DFT results

With r²SCAN, we obtain for a Fe-on-Si substitution in Cu2HgSiS2Se2 [Fmm2, #42] (1 out of 4) a unit-cell parameter a of 7.915 Å, a unit-cell parameter b of 7.932 Å, a c lattice constant of 10.67 Å, an average bond length at the dopant site (4 nearest neighbors) of 2.312 Å and a volume change per atom of 0.449 %. Calculations on Sn3S4Se2 [C2/m, #12] with r²SCAN+D3(BJ) yield a unit-cell parameter a of 13.83 Å, a unit-cell parameter b of 3.717 Å, a c lattice constant of 8.807 Å, a density of 4.889 g/cm³, an average nearest-neighbor distance ⟨d_NN⟩ of 2.591 Å and a conventional unit-cell parameter β of 105.5 deg. With r²SCAN, we obtain for a Sn-on-Sb substitution (site 3 of 5) in InGaAl3Sb5 [R3m, #160] (1 out of 20) a unit-cell parameter a of 4.407 Å, a c lattice constant of 54.33 Å, an average bond length at the dopant site (4 nearest neighbors) of 2.656 Å and a volume change per atom of 0.026 %. Calculations on In15RuSb16 [I-43m, #217] with r²SCAN yield a unit-cell parameter a of 13.03 Å. With r²SCAN, we obtain for TiHf2NbO8 [Cmmm] a unit-cell parameter a of 6.700 Å, a unit-cell parameter b of 6.785 Å, a c lattice constant of 6.321 Å, a density of 7.232 g/cm³, an average nearest-neighbor distance ⟨d_NN⟩ of 2.007 Å and a shortest interatomic distance d_min of 1.992 Å. With r²SCAN, we obtain for a Hf-on-Zr substitution in Sc2ZrAl6 [P6/mmm, #191] (1 out of 6) a unit-cell parameter a of 7.692 Å, a c lattice constant of 3.174 Å, an average bond length at the dopant site (14 nearest neighbors) of 3.025 Å and a volume change per atom of -0.192 %. With GGA-PBEsol, we obtain for a Sb-on-Sn substitution (3-fold site) in Sr3Zn2Sn4 [C2/m, #12] (1 out of 12) a unit-cell parameter a of 11.94 Å, a unit-cell parameter b of 4.663 Å, a c lattice constant of 9.046 Å, an average bond length at the dopant site (3 nearest neighbors) of 2.987 Å and a volume change per atom of 0.094 %. Calculations on Cs substituting for K in K2HfNbO6 [Fm-3m] (1 in 8) with r²SCAN yield a unit-cell parameter a of 8.174 Å, an average bond length at the dopant site (12 nearest neighbors) of 2.949 Å and a volume change per atom of 1.067 %. With r²SCAN, we obtain for K2Sc2As2O [I4/mmm] a unit-cell parameter a of 4.360 Å and a c lattice constant of 16.94 Å. With r²SCAN+rVV10, we obtain for stannous chloride (SnCl2) [C2/m, #12] a unit-cell parameter a of 12.28 Å, a unit-cell parameter b of 4.168 Å, a c lattice constant of 9.515 Å, a density of 3.880 g/cm³, an average nearest-neighbor distance ⟨d_NN⟩ of 2.734 Å and a conventional unit-cell parameter β of 91.66 deg. Measurements on SnCl2 (Pnma) find a density of 3.95 g/cm³ (given as specific gravity). With GGA-PBEsol, we obtain for a (110) slab of Ti2TaBi (roughly 12 angstroms thick) a unit-cell parameter a of 4.909 Å, a unit-cell parameter b of 6.093 Å, an average nearest-neighbor distance ⟨d_NN⟩ of 2.777 Å and a height difference Δz between the highest and lowest atoms of 10.71 Å. Calculations on a Zn-on-Cu substitution in NiCuAl2 [Fm-3m, #225] (1 out of 8) with r²SCAN yield a unit-cell parameter a of 5.823 Å, an average bond length at the dopant site (8 nearest neighbors) of 2.564 Å and a volume change per atom of 0.674 %.